DFT results

| Formula | Space group | Method | Remark | Result |
|---|---|---|---|---|
| Bi3SbO2S4 | Cm, #8 | DFT (PBEsol) | - | hole mass (harmonic mean over directions) 0.518 m_e; shear modulus (Hill average) 23.61 GPa; Young's modulus (Hill average) 61.14 GPa; Poisson's ratio (Hill average) 0.295; longitudinal speed of sound in a polycrystal 3.418 km/s |
| ScLiO2 | R-3m, #166 | mBJ | doubtful | hole mass (harmonic mean over directions) 1.488 m_e |
| BaMg2P2O8 | R-3, #148 | DFT (r2SCAN) | - | hole mass (harmonic mean over directions) 2.218 m_e |
| Rb2AgInBr4 | P2/m, #10 | r2SCAN+rVV10+SOC | doubtful | hole mass (harmonic mean over directions) 1.423 m_e |
| Zn4S3Te | Cm, #8 | DFT (r2SCAN) | doubtful | hole mass (harmonic mean over directions) 0.375 m_e |
| BaSrZr2O6 | P-6m2, #187 | DFT (r2SCAN) | - | hole mass (harmonic mean over directions) 1.921 m_e; highest zone-centre vibration of the computed cell 852.6 cm⁻¹ |
| MgGeP2O8 | C2/m, #12 | revTPSS | doubtful | hole mass (harmonic mean over directions) 1.824 m_e |
| RbLi2As | R-3m | DFT (LDA) | - | hole mass (harmonic mean over directions) 0.283 m_e |
| AlB7P8 | P3m1, #156 | DFT (PBEsol) | - | hole mass (harmonic mean over directions) 0.364 m_e; shear modulus (Hill average) 126.9 GPa; Young's modulus (Hill average) 297.2 GPa; highest zone-centre vibration of the computed cell 767.0 cm⁻¹; energy of mixing from BP and AlP in the P63mc structure 142.7 meV/atom; Poisson's ratio (Hill average) 0.171 |
| RbKNaAs | P6_3mc, #186 | MS-PBEl | - | hole mass (harmonic mean over directions) 0.937 m_e |
| Mg4SSe2Te | Pmm2 | WC | doubtful | hole mass (harmonic mean over directions) 0.685 m_e |
| KBeP | P-6m2, #187 | DFT (r2SCAN) | doubtful | hole mass (harmonic mean over directions) 0.445 m_e |